HSE06 predicts that the (11-20) surface of CdHgSSe (space group R3m) (4.3 Å film) has a theoretical band gap of 2.42 eV.